DFT results

With PBE, we obtain for the (1 0 0) face of B2Nb3 (space group #127) (film thickness 9.2 Å) (remark: doubtful: it includes the strain energy of another functional's geometry) a surface energy of 3.25 J/m2.
With PBEsol, we obtain for the (0 0 1) face of AgAu4 (space group #12) (film thickness 12.3 Å) a work function of 5.03 eV.
With optB88-vdW, we obtain for a Ga-on-Zn substitution (site 2 of 2) in CdMgS4Zn2 (space group #160) (1 of 8 replaced) (remark: doubtful) a substitution energy of 1.27 eV.
With PBE, we obtain for a 2D sheet of Hf2NbSe8Ta a calculated band gap of 0.00 eV.
With revPBE+D3(BJ), we obtain for the (11-20) face of GaInN2 (space group #156) (film thickness 8.4 Å) an ionization energy of 5.23 eV.
With r2SCAN, we obtain for InN4ScY2 (space group #119) a lowest optical phonon at the zone centre (negative if imaginary) of 55.10 cm⁻¹.
Calculations on Ge7Sn (space group #156) with LAK yield a calculated gap between filled and empty levels of 0.000 eV.
With PBE+D3(BJ), we obtain for a neutral Al-on-In antisite defect (site 1 of 3) in AlInSe2 (space group #8) (36-atom simulation cell, with respect to the elemental phases) a formation energy of -0.39 eV.
Calculations on a neutral Ga-on-As antisite defect in AsGa2N (space group #115) (32-atom supercell) with PBE (remark: doubtful: the moment doesn't fit the electron count, so bands are partly filled on this k-mesh) yield a net spin moment of the cell of 0.737 μB and a largest spin moment on one atom of 0.106 μB.
Calculations on the (1 0 0) face of MgPb (space group #51) (film thickness 10.7 Å) with PBE+D3(BJ) (remark: doubtful) yield a density of states within about 0.2 eV of the Fermi level of 0.367 states/eV per atom.
With PBE, we obtain for a S-on-N substitution in MoN (molybdenum mononitride) (space group #194) (1 of 16 replaced) (remark: doubtful: it includes the strain energy of another functional's geometry) a substitution energy of 1.97 eV.
Calculations on the (0 1 0) face of Ba2LaO6Ta (space group #12) (film thickness 12.1 Å) with RPBE (remark: doubtful: it includes the strain energy of another functional's geometry) yield a surface energy of 0.88 J/m2.
Calculations on the (1 0 0) face of IrNiSi2 (space group #31) (film thickness 7.0 Å) with RPBE yield a work function of 4.75 eV.
With LDA, we obtain for the (0 0 1) face of PtSn4 (space group #68) (film thickness 6.4 Å) a surface energy of 0.84 J/m2.
Calculations on Cd substituting for Fe in NaFeO2 (space group C2/m) (1 in 8) with PBE yield a lattice constant a of 5.476 Å, a lattice constant b of 3.035 Å, a lattice constant c of 5.723 Å, a mean distance from the doped site to its 6 nearest neighbours of 2.298 Å and a change in volume per atom of 2.726 %.
With r2SCAN+rVV10, we obtain for the (0001) surface of hexagonal La2O3 (space group P-3m1) (6.2 Å film) an ionization energy of 5.88 eV.
Calculations on the (1 0 1) face of In (indium) (space group #139) (film thickness 13.5 Å) with PBEsol (remark: doubtful) yield a density of states within about 0.2 eV of the Fermi level of 0.419 states/eV per atom.
Calculations on Cu2MoTi (space group #31) with PBEsol (remark: doubtful: it includes the strain energy of another functional's geometry) yield a formation energy of 0.16 eV/atom.
With LDA, we obtain for the (11-20) face of AlAs2Ga (space group #156) (film thickness 8.0 Å) an ionization energy of 5.46 eV.
Calculations on Hg3Li8Na4Pb (space group #221) with AM05 (remark: doubtful: it includes the strain energy of another functional's geometry) yield a formation energy of -0.19 eV/atom.
Calculations on the (11-20) surface of trigonal BaSi2 (space group P-3m1) (10.1 Å film) with r2SCAN yield a work function of 3.08 eV.
Calculations on the (1 1 0) face of chalcopyrite cadmium tin arsenide (space group #122) (film thickness 8.6 Å) with PBEsol yield an ionization energy of 4.94 eV.
With r2SCAN, we obtain for a 2D sheet of tetradymite (Bi2STe2) (space group #166) (layer count 2) a mean electron effective mass of 0.10 m_e.
With LDA, we obtain for a W-on-Ta substitution (site 1 of 2) in O8ScTa2Y (space group #3) (1 of 4 replaced) (remark: doubtful: it includes the strain energy of another functional's geometry) a substitution energy of 3.56 eV.
Calculations on a neutral Ga-on-Cu antisite defect (site 1 of 3) in Cu2GaInO4 (space group #187) (48-atom simulation cell, with respect to the elemental phases) with r2SCAN+rVV10 (remark: doubtful: it includes the strain energy of another functional's geometry) yield a formation energy of -0.11 eV.
With r2SCAN, we obtain for O4SiSn (space group #30) (remark: doubtful) a hole mass (harmonic mean over directions) of 1.939 m_e.
Calculations on a 2D sheet of HfSe4Zr (space group #12) (layer count 2) with PBE0@PBE (remark: doubtful: the step to a band edge, which was taken from another method's bands, may not hold here) yield an ionization energy of 6.23 eV.
With PBEsol, we obtain for an In-on-Zn substitution in Cd2S2SeZn (space group #156) (1 of 4 replaced) (remark: doubtful: it includes the strain energy of another functional's geometry) a substitution energy of 0.71 eV.
Calculations on HfSe2Te2Zr (space group #12) with PBE+D3(BJ) yield a mean spacing of the layers of 6.435 Å.
Calculations on Sn2SeTe (space group R-3m) with PBE (remark: doubtful: it includes the strain energy of another functional's geometry) yield a formation energy of -0.32 eV/atom.
Calculations on Cd2Mn3Te6Zn (space group #149) with PBE (remark: not the ground state) yield a net magnetic moment of 1.17 μB/atom.
Calculations on a neutral O interstitial in ZnSnN2 (zinc tin nitride) (space group #187) (32-atom simulation cell, with respect to the elemental phases) with LDA (remark: doubtful: it includes the strain energy of another functional's geometry) yield a formation energy of -1.41 eV.